Calculated properties

When C on O's site in monoclinic HfO2 (P21/c) (on the O site with 3 Hf neighbours at a mean 2.08 Å, net spin 0 μB at charge +4 and 1 μB at charge +3, in a metastable form at charge +4) is calculated with r2SCAN (remark: it has rearranged away from the named sites), the mass-weighted atomic displacement between the relaxed +4 and +3 charge states is 2.87 amu^½ Å and the largest atom displacement on changing charge state, +4/+3 is 0.19 Å.

We ran HSE06 on Cl on C's site next to a vacancy of C in 4H-SiC (P63mc) (on the quasi-cubic site of C and the quasi-cubic site of C, net spin 0 μB at charge +3 and 1 μB at charge +2, in a metastable form at charge +3) and found that its mass-weighted atomic displacement between the relaxed +3 and +2 charge states is 1.82 amu^½ Å and its largest atom displacement on changing charge state, +3/+2 is 0.25 Å.

We ran HSE06 on Fe(Si) in diamond cubic Si (net spin 4 μB at charge 0 and 5 μB at charge -1) (remark: the spin is unsure) and found that its mass-weighted atomic displacement between the relaxed 0 and -1 charge states is 1.35 amu^½ Å and its largest atom displacement on changing charge state, 0/-1 is 0.08 Å.

When Cu(Si) in low quartz (SiO2) (net spin 2 μB at charge -1 and 1 μB at charge -2) is calculated with DD-r²SCAN, the mass-weighted atomic displacement between the relaxed -1 and -2 charge states is 2.51 amu^½ Å and the largest atom displacement on changing charge state, -1/-2 is 0.24 Å.

We ran HISS on Os(Ga) in α-GaN (net spin 1 μB at charge +2 and 0 μB at charge +1) and found that its mass-weighted atomic displacement between the relaxed +2 and +1 charge states is 1.40 amu^½ Å and its largest atom displacement on changing charge state, +2/+1 is 0.07 Å.

We ran HSE06 on C on Si's site next to interstitial H in β-Si3N4 (P63/m) (net spin 1 μB at charge -2 and 0 μB at charge -3, in a metastable form at charge -2) (remark: one charge is never the lowest (negative U)) and found that its mass-weighted atomic displacement between the relaxed -2 and -3 charge states is 4.11 amu^½ Å and its largest atom displacement on changing charge state, -2/-3 is 0.46 Å.